Computed values

Task: estimate the HSE06 result for K2Bi2O5 in P1.
Answer: theoretical bandgap 3.2 eV

Q: What does r2SCAN give for GdNaP2S6 in No. 2?
A: The effective electron mass at 9° to the [01−1] direction is 44 m_e.

Task: estimate the r2SCAN result for TaV3Mo8 in Cmmm.
Answer: average volume per atom 15 Å³/atom

Task: estimate the r2SCAN result for InZn2Y6 in No. 71.
Answer: average net Bader charge per Y atom 1.09 e, average net Bader charge per Zn atom -2.00 e and average net Bader charge per In atom -2.51 e

Task: estimate the r2SCAN result for IrCoFeNb in No. 47.
Answer: plasma frequency ωp 4.48 eV, rms band velocity at the Fermi level 4.04 ×10⁵ m/s, ρ·λ 11.3 ×10⁻¹⁶ Ω m², plasma frequency along the direction where it is lowest 4.25 eV, max. plasma freq. 4.80 eV and product of resistivity and electron mean free path along the most favourable axis 9.71 ×10⁻¹⁶ Ω m²

Task: estimate the r2SCAN result for Sn2NbTa4 in No. 166.
Answer: EFG tensor eigenvalue Vzz for Nb -10.2 ×10²¹ V/m², niobium electric field gradient (EFG) asymmetry parameter 0.00, magnitude of e²qQ/h at the Nb site 79.0 MHz, highest pure quadrupole resonance frequency of niobium 13.2 MHz, EFG tensor eigenvalue Vzz for Sn 1.51 ×10²¹ V/m² and tin electric field gradient (EFG) asymmetry parameter 0.00

Q: What does r2SCAN+rVV10 give for YbRb2Te2 in No. 72?
A: The energy above the hull (EAH) is 77 meV atom⁻¹, the cohesion energy is 3.16 eV/atom, the D_calc is 4.46 g cm⁻³ and the ΔEf with SOC is -1.355 eV/atom.

Q: What does r2SCAN give for Au4BaAs3 in No. 123?
A: The As 4p PDOS per atom integrated over occupied states is 3.8 and the occupied As 4p band centre relative to EF is -4.02 eV.

Task: estimate the r2SCAN result for Al5Ru4Fe in No. 123.
Answer: D_calc 7.48 g cm⁻³

Q: What does r2SCAN give for Al5Ga2Sc4 in No. 10?
A: The average interband ε₂ between 800 and 2500 nm is 32.

Q: What does r2SCAN give for V2PaCsO8 in No. 164?
A: The V–O nearest-neighbor distance is 1.61 Å, the Pa–O nearest-neighbor distance is 2.16 Å and the Cs–O nearest-neighbor distance is 3.34 Å.

Q: What does r2SCAN give for Au3Sc in No. 139?
A: The mean Sc Bader volume is 10.3 Å3 and the mean Au Bader volume is 20.5 Å3.